the aqueous cleavage of the Si-F bond of Si(SiH3)3-F (a cluster model of silicon after a halogen's etch) by OH⁻, 6 further explicit waters, etchant at 1 mol/L, associative path / ωB97M-V/C-PCM//B3LYP-D4 (remark: this method missed its lab check) / overall free-energy barrier ΔG‡ (25 °C, largest climb from the reactants or any earlier minimum) 17.3 kJ mol⁻¹ / decadic logarithm of the Eyring–Polanyi rate per bond in s⁻¹ at 25 °C with etchant at 1 mol dm⁻³ 9.8
Si-N bond breaking in silicon nitride (modeled by the cluster Si(NHSiH₃)(OH)₂-NHSiH₃) by an aqueous F⁻/NH₄⁺ etchant, 3 additional explicit water molecules, 1 M preassociated etchant, associative pathway / r²SCAN-D4/SMD//B3LYP-D4 (remark: this method missed its lab check; ωB97M-V's Si-N barriers are far below those from measured etch rates) / overall free-energy barrier ΔG‡ (25 °C, largest climb from the reactants or any earlier minimum) 40.4 kJ mol⁻¹ / log10 of the Eyring rate constant per bond (s⁻¹) at 25 °C and 1 M preassociated etchant 5.7
aqueous cleavage of the Ge-O bond of Ge(GeH3)3-OGeH3 (a cluster model of germanium's native oxide) by H2O2 (keeping its O-O bond), direct reaction in 1 M etchant without forming an adduct, 3 extra explicit solvent waters / ωB97M-V/SMD//B3LYP-D4 (remark: this method missed its lab check; rough, as its top isn't a saddle) / overall free-energy barrier ΔG‡ (25 °C, largest climb from the reactants or any earlier minimum) 107.9 kJ mol⁻¹ / decadic logarithm of the Eyring–Polanyi rate per bond in s⁻¹ at 25 °C with etchant at 1 mol dm⁻³ -6.1 / Eyring log(k2/M⁻¹ s⁻¹) per bond at 25 °C and infinite dilution -6.1
the aqueous cleavage of the Si-H bond of SiH(SiH3)2-H (a cluster model of silicon) by HF, 2 further explicit waters, etchant at 1 mol/L, an alternative to the lowest path found, direct path with no adduct / ωB97M-V/SMD//B3LYP-D4 (remark: this method missed its lab check) / overall free-energy barrier ΔG‡ (25 °C, largest climb from the reactants or any earlier minimum) 129.1 kJ mol⁻¹
aqueous HO₂⁻ oxidizing the Si-Si bond of the SiGe model cluster SiF₃-Si(SiH₃)(GeH₃)₂, reactants plus 3 explicit H2O, etchant conc. 1 M, multistep oxidative route / r²SCAN-D4/SMD//B3LYP-D4 (remark: this method missed its lab check) / overall free-energy barrier ΔG‡ (25 °C, largest climb from the reactants or any earlier minimum) 24.0 kJ mol⁻¹ / decadic logarithm of the Eyring–Polanyi rate per bond in s⁻¹ at 25 °C with etchant at 1 mol dm⁻³ 8.6
NH₃-assisted hydrolysis of the B-O bond in B(OH)F-OSi(OH)₃ (a borosilicate glass cluster model) in aqueous solution, plus 3 explicit H2O, etchant conc. 1 M, proceeding associatively / LC-ωPBE-D3(BJ)/SMD//B3LYP-D4 (remark: this method missed its lab check) / overall free-energy barrier ΔG‡ (25 °C, largest climb from the reactants or any earlier minimum) 59.2 kJ mol⁻¹ / decadic logarithm of the Eyring–Polanyi rate per bond in s⁻¹ at 25 °C with etchant at 1 mol dm⁻³ 2.4
aqueous oxidation of the Si-Si bond of SiH(OH)-SiH2 in the ring SiH(OH)(SiH2)3 (a cluster model of amorphous silicon) by HO2⁻, reactants plus 3 explicit H2O, etchant conc. 1 M, multistep oxidative route / PBE0-D3(BJ)/SMD//B3LYP-D4 (remark: this method missed its lab check) / free energy of activation ΔG_act (25 °C, max. rise from reactants or any prior minimum, even off-path) 30.7 kJ mol⁻¹
aqueous cleavage of the Si-O bond of Si-OH at a corner of the cube Si8O12, whose other corners bear H (a cluster model of SiO2) by HF, plus 3 explicit H2O, etchant conc. 1 M, proceeding associatively / ωB97M-V/C-PCM//B3LYP-D4 (remark: this method missed its lab check) / overall free-energy barrier ΔG‡ (25 °C, largest climb from the reactants or any earlier minimum) 78.0 kJ mol⁻¹ / decadic logarithm of the Eyring–Polanyi rate per bond in s⁻¹ at 25 °C with etchant at 1 mol dm⁻³ -0.9
the aqueous cleavage of the Mo-O bond of MoO2(OH)-OMoO2OH (a cluster model of MoO3) by acid hydrolysis with H3O⁺, 2 further explicit waters, etchant at 1 mol/L, hydrolysis / ωB97M-V/SMD//B3LYP-D4 (remark: this method missed its lab check; the metal has fewer neighbors than in many solids, so may react far more easily than its film; the metal may hold too few waters; ωB97M-V's barriers on metals are below measured ones; forms with a further bridge, which can be much lower, were left out) / overall free-energy barrier ΔG‡ (25 °C, largest climb from the reactants or any earlier minimum) 47.5 kJ mol⁻¹ / decadic logarithm of the Eyring–Polanyi rate per bond in s⁻¹ at 25 °C with etchant at 1 mol dm⁻³ 4.5
Si(SiH₃)F₂-H + H₂O₂ + HCl reaction in water oxidizing the Si-H bond (silicon cluster model), stepwise oxidation mechanism, with 3 additional explicit waters, etchant as a preformed complex at 1 M / LC-ωPBE-D3(BJ)/SMD//B3LYP-D4 (remark: this method missed its lab check) / overall free-energy barrier ΔG‡ (25 °C, largest climb from the reactants or any earlier minimum) 120.1 kJ mol⁻¹ / log10 of the Eyring rate constant per bond (s⁻¹) at 25 °C and 1 M preassociated etchant -8.2
Zr–O bond cleavage in Zr(OH)₃-OZr(OH)₃ (a cluster model of ZrO₂) by H₃PO₄ in aqueous solution, 4 extra explicit H2O, [etchant] = 1 M, incoming ligand coordinates to the metal first / ωB97M-V/C-PCM//B3LYP-D4 (remark: this method missed its lab check; a lower path may exist; the metal has fewer neighbors than in many solids, so may react far more easily than its film; the metal may hold too few waters; ωB97M-V's barriers on metals are below measured ones; forms with a further bridge, which can be much lower, were left out) / free energy of activation ΔG_act (25 °C, max. rise from reactants or any prior minimum, even off-path) 86.1 kJ mol⁻¹ / decadic logarithm of the Eyring–Polanyi rate per bond in s⁻¹ at 25 °C with etchant at 1 mol dm⁻³ -2.3
aqueous cleavage of the Si-H bond of Si-H at a corner of a ten-atom cage cut from silicon and capped with H, as on a (111) face (a cluster model of silicon) by F⁻ with NH4⁺, 3 additional explicit water molecules, 1 M preassociated etchant, associative pathway / ωB97M-V/SMD//B3LYP-D4 (remark: this method missed its lab check) / overall free-energy barrier ΔG‡ (25 °C, largest climb from the reactants or any earlier minimum) 134.2 kJ mol⁻¹ / log10 of the Eyring rate constant per bond (s⁻¹) at 25 °C and 1 M preassociated etchant -10.7
reaction in which H₂O₂ oxidizes the Si-Si bond of the silicon model cluster SiH(OH)₂-SiH₃ in water, 3 further explicit waters, etchant at 1 mol/L, a second alternative to the lowest path found, multistep oxidation / r²SCAN-D4/SMD//B3LYP-D4 (remark: this method missed its lab check) / overall free-energy barrier ΔG‡ (25 °C, largest climb from the reactants or any earlier minimum) 57.7 kJ mol⁻¹
aqueous cleavage of the Hf-O bond of Hf(OH)3-OAl(OH)2(H2O) (a cluster model of doped or mixed HfO2) by water, neat H₂O, hydrolytic route, 3 added explicit H₂O / LC-ωPBE-D3(BJ)/SMD//B3LYP-D4 (remark: this method missed its lab check; the metal has fewer neighbors than in many solids, so may react far more easily than its film; the metal may hold too few waters; ωB97M-V's barriers on metals are below measured ones; forms with a further bridge, which can be much lower, were left out) / overall free-energy barrier ΔG‡ (25 °C, largest climb from the reactants or any earlier minimum) 58.3 kJ mol⁻¹ / common logarithm of the transition-state theory (TST) rate per bond per second in pure water at 25 °C 2.6
the aqueous cleavage of the Si-O bond of Si(CH3)2(OH)-OSi(OH)3 (a cluster model of a low-k organosilicate) by H3PO4 with H3O⁺, 3 further explicit waters, etchant at 1 mol/L, its parts already together, associative path / ωB97M-V/C-PCM//B3LYP-D4 (remark: this method missed its lab check) / overall free-energy barrier ΔG‡ (25 °C, largest climb from the reactants or any earlier minimum) 102.8 kJ mol⁻¹ / log10 of the Eyring rate constant per bond (s⁻¹) at 25 °C and 1 M preassociated etchant -5.2
aqueous-phase Sn–O bond scission by HF + H₃O⁺ in the SnO model cluster Sn(OH)-OSnOH, reactants plus 3 explicit H2O, preformed etchant complex conc. 1 M, incoming group attaches to the metal first / LC-ωPBE-D3(BJ)/SMD//B3LYP-D4 (remark: this method missed its lab check; rough, as its top isn't a saddle; the metal has fewer neighbors than in many solids, so may react far more easily than its film; the metal may hold too few waters; ωB97M-V's barriers on metals are below measured ones; forms with a further bridge, which can be much lower, were left out) / overall free-energy barrier ΔG‡ (25 °C, largest climb from the reactants or any earlier minimum) 38.9 kJ mol⁻¹ / log10 of the Eyring rate constant per bond (s⁻¹) at 25 °C and 1 M preassociated etchant 6.0